Calculated properties

DFT (r2SCAN) run on CaO finished: bulk modulus B_0 = 117 GPa; vs experimental value: bulk modulus 105.9 GPa (polycrystal, 298 K, adiabatic)
DFT (r2SCAN) run on Ba2Au2SnAs in P-6m2 finished: DOS within ~0.2 eV of E_F = 0.498 states/eV per atom
DFT (LDA) run on InGa2TeSe2 in No. 156, neutral V_Ga (next to 1 In and 3 Se), 48-atom simulation cell, with respect to the elemental phases (remark: doubtful: it includes the strain energy of another functional's geometry) finished: defect formation enthalpy ΔH_f = 2.28 eV
hybrid DFT (HSE06) run on Pd5InSe in P4/mmm, Br substituting for Se, 1 in 4 (remark: doubtful: it includes the strain energy of another functional's geometry) finished: substitution energy E_sub = 1.84 eV